Computed values

Task: estimate the HISS result for a Si dangling bond (backed by two N and one O) with added Br near the interface of Si4O5N2 on Si(001) (1.9 Å into the amorphous Si4O5N2 from interface 1) (remark: one site in one model; the site was built around H, so may be tight; a lower structure may be missing; not checked against measurements).
Answer: Eb(Br) at constant q = 0 (vs. free Br atom, Eb > 0 means bound) 3.61 eV, E_bind (isolated Br atom reference, EF = E_VBM(Si), > 0 if bound) 2.32 eV, bromine binding energy referenced to the free atom for a Fermi level in the middle of the silicon band gap (positive when bound) 3.02 eV and energy required to remove Br as a free atom with EF at the bottom of the Si conduction band 3.61 eV

Task: estimate the r2SCAN result for a Si dangling bond (backed by two Si and one O) with added Br near the interface of SiO2 on Si0.75Ge0.25(001) strained to Si (0.8 Å into the Si0.75Ge0.25 from interface 2) (remark: one site in one model; the site was built around H, so may be tight; a lower structure may be missing; not checked against measurements).
Answer: Eb(Br) at constant q = 0 (vs. free Br atom, Eb > 0 means bound) 1.66 eV, Eb vs. free Br atom (EF = EV of Si0.75Ge0.25, positive when bound) 1.60 eV, energy cost of removing the bound Br as a free atom with EF at mid-gap of Si0.75Ge0.25 1.66 eV and energy released on binding a free Br atom with the Fermi level at the bottom of the Si0.75Ge0.25 conduction band 1.66 eV